DFT results

Crystal	System	Functional	Remark	Initial-state oxygen 1s core-electron binding energy minus its mean value in the film without defects [eV]	Initial-state chemical shift of the O 1s XPS binding energy from the same atom's defect-free value [eV]
amorphous InGaZnO4	O atom (bonded to 1 In and 2 Ga; 3.22 Å from the defect) at an O vacancy (charge 0; the missing O was bonded to 2 In and 1 Ga; nearest metals In at 1.9 Å, In at 1.9 Å, Ga at 3.0 Å, In at 3.1 Å and Ga at 3.5 Å)	DFT (r2SCAN)	not checked against measurements; a learned potential made the glass; with the core hole its sign may differ	0.32	-0.17